Simulation summary

AlSc4N5 (Pmn2_1, No. 31) by r2SCAN -> calculated density 4.11 g cm⁻³, energy above the convex hull of competing phases 54 meV atom⁻¹, E_coh 6.38 eV atom⁻¹
AuLi2F6 (P4_2/mnm, No. 136) by r2SCAN -> computed smallest direct gap 1.18 eV
Nb3GaN6 (Ia-3, No. 206) by r2SCAN -> enthalpy of formation -0.86 eV atom⁻¹
PSe2 (P2_1, No. 4) by r2SCAN+rVV10 -> calculated density 4.15 g cm⁻³, energy above the convex hull of competing phases 33 meV atom⁻¹, E_coh 3.01 eV atom⁻¹
InCuCa2 (P2_1/m, No. 11) by r2SCAN -> volume 26.7 Å3/atom
ThPt2O4 (I4_1/a, No. 88), (001) slab by r2SCAN -> E_surf 1.34 J/m^2
MnCoBi2O6 (C2/c, No. 15) by r2SCAN+U -> bulk modulus B 131 GPa
Mn2F7 (Cmmm, No. 65) by r2SCAN+U -> largest atomic magnetic moment 3.08 Bohr magnetons, magnetisation μ0M 0.00 T, energy gain of the FM state over the most stable alternative spin configuration -5 meV per magnetic atom
Co2Sb2O5 (C2/m) by r2SCAN+U+rVV10 -> calculated density 5.67 g cm⁻³, energy above the convex hull of competing phases 86 meV atom⁻¹
Mn2La3N6 (I4/mmm, No. 139), (112) slab by r2SCAN -> E_surf 1.05 J/m^2
AuSnO4B (Pnma, No. 62) by r2SCAN+rVV10 -> enthalpy of formation -1.55 eV atom⁻¹
GaTi4B6 (Cmmm, No. 65) by r2SCAN -> enthalpy of formation -0.95 eV atom⁻¹
Co3FeBa2As4 (Cm, No. 8) by r2SCAN -> enthalpy of formation -0.64 eV atom⁻¹
TiAl3N4 (P-43m, No. 215) by r2SCAN -> calculated density 3.50 g cm⁻³, energy above the convex hull of competing phases 297 meV atom⁻¹, E_coh 5.74 eV atom⁻¹, total density of states (TDOS) at EF 0.54 per eV per atom
InBiO3 (Pnma, No. 62), (201) slab by r2SCAN (remark: may be polar) -> E_surf 0.91 J/m^2
AlMn3NaO8 (P-1, No. 2), (100) slab by r2SCAN -> E_surf 0.91 J/m^2
AlIn2 (P2_1/m, No. 11) by r2SCAN -> magnetic moment 0.00 μB/atom
Ti3MnZn2C (Fd-3m) by r2SCAN -> enthalpy of formation -0.45 eV atom⁻¹
CaC2 (P2) by r2SCANh -> magnetic moment 0.00 μB/atom
PtSr3N2S2 (P-1, No. 2) by r2SCAN -> calculated density 4.78 g cm⁻³, energy above the convex hull of competing phases 112 meV atom⁻¹, E_coh 4.75 eV atom⁻¹, total density of states (TDOS) at EF 0.19 per eV per atom
RuCa2O5 (P-1, No. 2) by r2SCAN -> computed smallest direct gap 0.70 eV
Al3FeCeSi (P2_1/m, No. 11) by r2SCAN -> volume 17.3 Å3/atom
WGaBa3N5 (P2_1, No. 4), ISPIN = 1 by r2SCAN -> volume 18.6 Å3/atom
Pd8Si (Cmmm) by r2SCAN -> total density of states (TDOS) at EF 0.878 per eV per atom
1T-TiSe2 by r2SCAN+rVV10 -> G-modulus 25 GPa, elastic modulus (E) 61 GPa
VRbF3 (P6_3/mmc, No. 194) by HSE06 -> computed VBM–CBM gap 3.83 eV
Zn2NiBa2P3 (P6_3/mmc, No. 194) by r2SCAN (remark: the magnetic order is undecided) -> largest atomic magnetic moment 0.22 Bohr magnetons, magnetisation μ0M 0.02 T, Fermi-level spin polarization magnitude 63 %, energy gain of the FM state over the most stable alternative spin configuration 0.0 meV per magnetic atom
Cu2Te (R-3m) by r2SCAN+rVV10 -> enthalpy of formation 0.09 eV atom⁻¹; vs measured: Cu2Te (phase not stated): formation enthalpy -0.145 eV/atom (298 K)
Zr3O2 (Cmc2_1, No. 36) by PET-MAD, harmonic, on a structure that the potential relaxed and DFT didn't -> lowest Γ-point optical phonon frequency from a machine-learned potential (negative if imaginary) 64 cm^-1, highest Γ-point phonon frequency without LO-TO splitting (machine-learning potential) 582 cm^-1, lowest cell-doubling zone-boundary phonon frequency (MLIP, imaginary modes shown as negative) 34 cm^-1, largest imaginary phonon frequency from a machine-learning potential (given as negative, 0 if none) 0 cm^-1, maximum phonon frequency (machine-learning potential) 582 cm^-1, average phonon frequency from a machine-learning interatomic potential 272 cm^-1
RhFe3Sc2 (R-3m, No. 166) by r2SCAN -> enthalpy of formation -0.39 eV atom⁻¹
MoV3O6 (Ia-3, No. 206) by r2SCAN+U (remark: the magnetic order is undecided) -> largest atomic magnetic moment 1.72 Bohr magnetons, magnetisation μ0M 0.16 T, energy gain of the FM state over the most stable alternative spin configuration -15 meV per magnetic atom
Pd6FeTm (P4/mmm, No. 123) by r2SCAN -> energy above the convex hull of competing phases 30 meV atom⁻¹, total density of states (TDOS) at EF 0.48 per eV per atom